DFT results

Task: estimate the r²SCAN+rVV10 result for one Ne atom in amorphous MgSiO3 (remark: not checked against measurements; a learned potential made the glass; in some cells counted from a lower form of the glass).
Answer: incorporation energy at the lowest-energy site (relative to the isolated gas species, negative if bound, median of 5 supercells) -0.05 eV and median solution energy over 5 cells with zero-point correction (most favourable site in each, relative to the free gas, negative if bound) -0.02 eV

Q: What does rev-vdW-DF2 on r²SCAN+rVV10 geometries give for one HF molecule in amorphous GeSe2 (remark: not checked against measurements; a learned potential made the glass)?
A: The incorporation energy at the lowest-energy site (relative to the isolated gas species, negative if bound, median of 5 supercells) is -0.42 eV.